DFT results

Formula, Space group, System, Theory, Ground-state partial charge on aluminum from Bader analysis [e], Change in Al Bader charge relative to the perfect crystal [e]
alpha-Al2O3, R-3c, "Si on Al's site next to interstitial O, charge -1, atom: Al with 7 O at 1.82 to 2.36 Å, 2.0 Å from the defect", r2SCAN meta-GGA, 2.51, 0.00